Calculated properties

Al4 Sb2 Se1 Te2 (#9) was studied in HSE06 hybrid DFT, where its theoretical smallest direct band-gap energy E_g,dir equals 2.29 eV and its theoretical fundamental gap including spin–orbit effects equals 2.09 eV.
Ge1 Th1 (#225) was studied in r2SCAN meta-GGA, where its heat of formation equals -0.92 eV per atom.
Within optB86b-vdW, As1 Cs2 La2 S2 (#166) is found to have an atomic volume of 37.6 Å3/atom.
Within r²SCAN+rVV10, a (010) slab of BiO(NO3) (bismuthyl nitrate) (#54) is found to have a semilocal IP of 8.73 eV and a semilocal EA of 5.71 eV.
Within r2SCAN meta-GGA, a (010) slab of In1 Ni2 Th2 (#65) is found to have a molecular CH4 adsorption energy (DFT, r2SCAN) of -0.14 eV.
ordered Hg0.45Zn0.55Se0.8S0.2 (#82) was studied in r²SCAN+rVV10, where its incompressibility equals 62 GPa.
Ca3LaH9 (P3m1) was studied in r2SCAN meta-GGA, where its ρ_calc equals 2.67 g/cm³, its formation energy ΔE_cp relative to the most competing phases equals 22 meV/atom and its atomisation energy per atom equals 3.06 eV per atom.
Within r²SCAN+D4, CdI2-type titanium ditelluride is found to have a net spin moment of 0.00 μB per atom.
A (21-31) slab of Au1 Er1 Mg1 (#189) was studied in r2SCAN meta-GGA, where its γ_surf equals 1.19 J/m².
Cs1 Te4 Y1 (#125) was studied in r²SCAN+rVV10, where its ρ_calc equals 5.48 g/cm³, its formation energy ΔE_cp relative to the most competing phases equals -11 meV/atom and its atomisation energy per atom equals 3.64 eV per atom.
A (211) slab of B2 AuZn was studied in r2SCAN meta-GGA, where its work function equals 4.72 eV.
Li1 Sn3 (#122) was studied in HSE06+D3, where its heat of formation equals -0.05 eV per atom.
Within DFT-LDA, Ca1 Cl2 K1 Na1 Sb2 Se1 Y2 Zr1 (#129) is found to have a heat of formation of -1.55 eV per atom.
Within r2SCAN meta-GGA, K1 S6 Sc4 (#10) (non-spin-polarized) is found to have an atomic volume of 23.1 Å3/atom.
Within r2SCAN meta-GGA, a (01-12) slab of Bi1 Ca2 Nb1 O6 (#146) is found to have a γ_surf of 0.77 J/m².
Within HSE06 hybrid DFT, Li4 Mg1 N3 Y1 (#21) is found to have a theoretical smallest direct band-gap energy E_g,dir of 3.42 eV and a theoretical fundamental gap including spin–orbit effects of 3.39 eV.